[PET-OMAD-S (machine-learned potential)] ordered Ta2.5Nb0.5Si2 (P4/m, tetragonal): GH = 110.2 GPa, Hill-averaged Young's modulus = 278.8 GPa, highest Γ-point phonon frequency of the simulation cell = 469.8 cm⁻¹, mixing energy relative to Nb3Si2 and Ta3Si2 in the P4/mbm structure = 4.793 meV per atom, Voigt-Reuss-Hill Poisson ratio ν_VRH = 0.266, longitudinal sound velocity vl (polycrystalline) = 5.381 km/s
[DFT-PBEsol] W3Te4 (R-3, rhombohedral): GH = 19.03 GPa, Hill-averaged Young's modulus = 49.90 GPa, elastic constant C11 = 74.33 GPa, elastic constant C12 = 26.89 GPa, elastic constant C13 = 32.86 GPa, elastic constant C33 = 62.28 GPa
[DFT-PBEsol] BaScCuTe3 (P21/m): GH = 22.04 GPa, Hill-averaged Young's modulus = 55.85 GPa, Voigt-Reuss-Hill Poisson ratio ν_VRH = 0.267, longitudinal sound velocity vl (polycrystalline) = 3.416 km/s, S-wave velocity of the polycrystalline material = 1.926 km/s, Debye temperature derived from elastic moduli = 207.0 K
[PET-MAD-S 1.6 (machine-learned potential)] Hg8Zn4Se6TeS5 (Cm, monoclinic): GH = 16.87 GPa, Hill-averaged Young's modulus = 45.65 GPa, highest Γ-point phonon frequency of the simulation cell = 277.8 cm⁻¹, mixing energy relative to Hg4Zn2Se3Te3 and Hg4Zn2Se3S3 in the P3m1 structure = 5.056 meV per atom, Voigt-Reuss-Hill Poisson ratio ν_VRH = 0.353, longitudinal sound velocity vl (polycrystalline) = 3.274 km/s
[MACE-MPA-0+D3(BJ) (machine-learned potential)] HfSeHBr (R3m, rhombohedral): GH = 28.35 GPa, Hill-averaged Young's modulus = 72.03 GPa, elastic constant C11 = 166.0 GPa, elastic constant C12 = 59.65 GPa, elastic constant C13 = 3.89 GPa, elastic constant C33 = 69.61 GPa
[PET-MAD-S 1.6 (machine-learned potential)] NaLiCuAs (Ama2): GH = 17.28 GPa, Hill-averaged Young's modulus = 44.71 GPa, highest Γ-point phonon frequency of the simulation cell = 304.3 cm⁻¹, mixing energy relative to Na2CuAs and Li2CuAs in the Cmcm structure = 33.97 meV per atom, Voigt-Reuss-Hill Poisson ratio ν_VRH = 0.294, longitudinal sound velocity vl (polycrystalline) = 3.943 km/s
[SevenNet-0 (machine-learned potential)] Zr4TaC4 (I4/m): GH = 90.36 GPa, Hill-averaged Young's modulus = 235.9 GPa, elastic constant C11 = 358.9 GPa, elastic constant C12 = 133.4 GPa, elastic constant C13 = 96.37 GPa, elastic constant C33 = 449.7 GPa
[EAM (force field)] Fe5CoPt4 (Pmmm, orthorhombic): GH = 48.75 GPa, Hill-averaged Young's modulus = 134.9 GPa, Voigt-Reuss-Hill Poisson ratio ν_VRH = 0.384, longitudinal sound velocity vl (polycrystalline) = 4.169 km/s, S-wave velocity of the polycrystalline material = 1.812 km/s, Debye temperature derived from elastic moduli = 262.5 K
[SevenNet-l3i5 (machine-learned potential)] CrRu3 (P63/mmc): GH = 81.79 GPa, Hill-averaged Young's modulus = 221.7 GPa, elastic constant C11 = 361.5 GPa, elastic constant C12 = 203.8 GPa, elastic constant C13 = 181.8 GPa, elastic constant C33 = 443.7 GPa
[DFT-PBEsol] NaAgIn2Te4 (I-42m, tetragonal): GH = 8.59 GPa, Hill-averaged Young's modulus = 23.77 GPa, elastic constant C11 = 39.74 GPa, elastic constant C12 = 30.49 GPa, elastic constant C13 = 29.33 GPa, elastic constant C33 = 46.61 GPa
[SevenNet-l3i5 (machine-learned potential)] Cr5Ir (P4/mmm, tetragonal): GH = 44.97 GPa, Hill-averaged Young's modulus = 125.3 GPa, elastic constant C11 = 239.4 GPa, elastic constant C12 = 158.4 GPa, elastic constant C13 = 181.9 GPa, elastic constant C33 = 237.2 GPa
[SevenNet-0 (machine-learned potential)] Au4In5Sn3 (R3m): GH = 6.46 GPa, Hill-averaged Young's modulus = 18.55 GPa, elastic constant C11 = 56.60 GPa, elastic constant C12 = 43.55 GPa, elastic constant C13 = 44.87 GPa, elastic constant C33 = 56.06 GPa
[DFT-PBEsol] FrLiHgS2 (I-4m2): GH = 16.94 GPa, Hill-averaged Young's modulus = 42.46 GPa, elastic constant C11 = 62.89 GPa, elastic constant C12 = 11.63 GPa
[MEAM (force field)] Fe2CoNi4 (I4/mmm, tetragonal): GH = 72.88 GPa, Hill-averaged Young's modulus = 193.8 GPa, elastic constant C11 = 357.2 GPa, elastic constant C12 = 73.35 GPa, elastic constant C13 = 141.8 GPa, elastic constant C33 = 276.9 GPa
[MACE-MPA-0 (machine-learned potential)] MgCdHgTe3 (Cm, monoclinic): GH = 12.96 GPa, Hill-averaged Young's modulus = 34.51 GPa, Voigt-Reuss-Hill Poisson ratio ν_VRH = 0.331, longitudinal sound velocity vl (polycrystalline) = 3.053 km/s, S-wave velocity of the polycrystalline material = 1.534 km/s, Debye temperature derived from elastic moduli = 154.9 K
[PET-MAD-S 1.6 (machine-learned potential)] Sc2PtSn (P21/m, monoclinic): GH = 41.18 GPa, Hill-averaged Young's modulus = 107.1 GPa, Voigt-Reuss-Hill Poisson ratio ν_VRH = 0.301, longitudinal sound velocity vl (polycrystalline) = 4.233 km/s, S-wave velocity of the polycrystalline material = 2.259 km/s, Debye temperature derived from elastic moduli = 273.3 K
[PET-OMat-S (machine-learned potential)] Fe13CoIr2 (P4/mmm, tetragonal): GH = 86.59 GPa, Hill-averaged Young's modulus = 218.7 GPa, elastic constant C11 = 233.4 GPa, elastic constant C12 = 118.6 GPa, elastic constant C13 = 112.3 GPa, elastic constant C33 = 229.7 GPa
[PET-OMAD-S (machine-learned potential)] Y4CTe2 (C2/m): GH = 46.24 GPa, Hill-averaged Young's modulus = 112.7 GPa, Voigt-Reuss-Hill Poisson ratio ν_VRH = 0.218, longitudinal sound velocity vl (polycrystalline) = 4.569 km/s, S-wave velocity of the polycrystalline material = 2.742 km/s, Debye temperature derived from elastic moduli = 313.0 K
[MACE-MPA-0 (machine-learned potential)] Na3Ba3PBi2 (P-62m, hexagonal): GH = 16.41 GPa, Hill-averaged Young's modulus = 41.59 GPa, elastic constant C11 = 47.49 GPa, elastic constant C12 = 20.62 GPa, elastic constant C13 = 19.67 GPa, elastic constant C33 = 53.74 GPa
[SevenNet-l3i5 (machine-learned potential)] Cu4Al3GaO8 (C2/m, monoclinic): GH = 67.84 GPa, Hill-averaged Young's modulus = 179.2 GPa, highest Γ-point phonon frequency of the simulation cell = 768.7 cm⁻¹, mixing energy relative to CuAlO2 and CuGaO2 in the P63/mmc structure = 4.534 meV per atom, Voigt-Reuss-Hill Poisson ratio ν_VRH = 0.320, longitudinal sound velocity vl (polycrystalline) = 6.977 km/s
[EAM (force field)] Ti2W10AlCu3 (Fmm2, orthorhombic): GH = 98.33 GPa, Hill-averaged Young's modulus = 259.5 GPa, highest Γ-point phonon frequency of the simulation cell = 418.5 cm⁻¹, mixing energy relative to TiW5Al2 and TiW5Cu2 in the P-4m2 structure = -2.664 meV per atom, Voigt-Reuss-Hill Poisson ratio ν_VRH = 0.320, longitudinal sound velocity vl (polycrystalline) = 5.172 km/s
[MACE-MPA-0 (machine-learned potential)] Cu2HgGeS3Se (Cm, monoclinic): GH = 21.88 GPa, Hill-averaged Young's modulus = 58.65 GPa, Voigt-Reuss-Hill Poisson ratio ν_VRH = 0.340, longitudinal sound velocity vl (polycrystalline) = 4.021 km/s, S-wave velocity of the polycrystalline material = 1.979 km/s, Debye temperature derived from elastic moduli = 238.4 K
[rVV10] SnPb6GeSe8 (Cm, monoclinic): GH = 13.36 GPa, Hill-averaged Young's modulus = 34.35 GPa, highest Γ-point phonon frequency of the simulation cell = 196.5 cm⁻¹, mixing energy relative to Pb3GeSe4 and SnPb3Se4 in the C2/m structure = 0.232 meV per atom, Voigt-Reuss-Hill Poisson ratio ν_VRH = 0.286
[PET-MAD-S 1.6 (machine-learned potential)] Ba5AuAg4 (P4/mmm, tetragonal): GH = 12.56 GPa, Hill-averaged Young's modulus = 33.33 GPa, elastic constant C11 = 47.92 GPa, elastic constant C12 = 24.78 GPa, elastic constant C13 = 24.09 GPa, elastic constant C33 = 47.32 GPa
[PET-OMAD-S (machine-learned potential)] Cu2Au3Sn (P1, triclinic): GH = 18.19 GPa, Hill-averaged Young's modulus = 51.99 GPa, highest Γ-point phonon frequency of the simulation cell = 216.2 cm⁻¹, Voigt-Reuss-Hill Poisson ratio ν_VRH = 0.429, longitudinal sound velocity vl (polycrystalline) = 3.195 km/s, S-wave velocity of the polycrystalline material = 1.128 km/s
[SevenNet-l3i5 (machine-learned potential)] ordered Rb0.2K0.8F (C2/m, monoclinic): GH = 15.59 GPa, Hill-averaged Young's modulus = 39.47 GPa, Voigt-Reuss-Hill Poisson ratio ν_VRH = 0.266, longitudinal sound velocity vl (polycrystalline) = 4.241 km/s, S-wave velocity of the polycrystalline material = 2.396 km/s, Debye temperature derived from elastic moduli = 289.5 K
[DFT-PBEsol] KBiSeTe (R3m): GH = 17.63 GPa, Hill-averaged Young's modulus = 44.45 GPa, elastic constant C11 = 59.49 GPa, elastic constant C12 = 16.83 GPa, elastic constant C13 = 20.18 GPa
[MACE-MPA-0+D3(BJ) (machine-learned potential)] Mg3Zn4CdS2Se2Te4 (P1, triclinic): GH = 17.99 GPa, Hill-averaged Young's modulus = 48.27 GPa, highest Γ-point phonon frequency of the simulation cell = 341.5 cm⁻¹, mixing energy relative to Zn2Cd2SSeTe2 and Mg2Zn2SSeTe2 in the P-4 structure = 1.825 meV per atom, Voigt-Reuss-Hill Poisson ratio ν_VRH = 0.342, longitudinal sound velocity vl (polycrystalline) = 4.038 km/s
[PET-OMat-S+D3(BJ) (machine-learned potential)] Mg2PbMnO6 (R3, rhombohedral): GH = 81.60 GPa, Hill-averaged Young's modulus = 207.1 GPa, elastic constant C11 = 268.5 GPa, elastic constant C12 = 104.3 GPa, elastic constant C13 = 92.24 GPa, elastic constant C33 = 233.1 GPa
[rigid-ion Morse (force field)] ZnTiO3 (Cmc21) (remark: doubtful: it relaxed to a cell whose proportions differ from the given one's by over 8%): GH = 86.03 GPa, Hill-averaged Young's modulus = 222.6 GPa, Voigt-Reuss-Hill Poisson ratio ν_VRH = 0.294, longitudinal sound velocity vl (polycrystalline) = 7.528 km/s, S-wave velocity of the polycrystalline material = 4.067 km/s, Debye temperature derived from elastic moduli = 621.2 K
[DFT (r2SCAN)] SnGe3STe3 (Pm): GH = 19.99 GPa, Hill-averaged Young's modulus = 49.56 GPa, Voigt-Reuss-Hill Poisson ratio ν_VRH = 0.240, longitudinal sound velocity vl (polycrystalline) = 3.234 km/s, S-wave velocity of the polycrystalline material = 1.892 km/s, Debye temperature derived from elastic moduli = 205.8 K
[PET-MAD-S 1.6 (machine-learned potential)] LaYAuZn (P4mm, tetragonal): GH = 22.60 GPa, Hill-averaged Young's modulus = 60.64 GPa, elastic constant C11 = 86.48 GPa, elastic constant C12 = 53.00 GPa, elastic constant C13 = 51.51 GPa, elastic constant C33 = 90.35 GPa